Simulation summary

formula & symmetry & case & theory & remark & result & experiment \\
\hline
4H-SiC & - & Re substituting for Si (ReSi) (site 1 of 2), 1 out of 16 & DFT-LDA & - & computed widest gap in the density of states around EF 1.294 eV; computed energy gap between occupied and unoccupied states 0.000 eV & undoped SiC (4H, P63mc): band gap 3.23 eV (approximate) \\
Al₅As₄Sb & #44 & neutral As vacancy (VAs) (site 1 of 2), 30-atom supercell, referenced to the pure elements & GGA-PBEsol & doubtful: it includes the strain energy of another functional's geometry & formation enthalpy 3.5 eV & - \\